Crystal, Space group, Case, Theory, Remark, Result
IrAl6Si2, P31m, -, DFT (LDA), doubtful, average DOS within approximately ±0.4 eV of the Fermi level 0.272 states/eV per atom
TiTa6W, Pm-3, -, r2SCAN+rVV10, -, average DOS within approximately ±0.4 eV of the Fermi level 0.906 states/eV per atom
Co5BSi2, I4/mcm, -, DFT-PBEsol, -, average DOS within approximately ±0.4 eV of the Fermi level 0.921 states/eV per atom; spin polarisation in the vicinity of the Fermi level -39.33 %; largest on-site spin moment 1.108 Bohr magnetons
Au5Ag2Cu, C2/m, "Cu(i)^{0}, 32 atoms per supercell", DFT-r2SCAN, -, average DOS within approximately ±0.4 eV of the Fermi level 0.278 states/eV per atom